DFT results

Compound  Space group  Method  Result
Nb3Ni2  I4/mmm  r2SCAN meta-GGA  formation energy -0.09 eV per atom
CaNi4P2  P42/mnm  r2SCAN meta-GGA  quadrupole coupling size (Ni) 7.00 MHz; highest NQR line (Ni) 3.77 MHz; field gradient Vzz (P) 1.86 ×10²¹ V/m²; field gradient's asymmetry (P) 0.31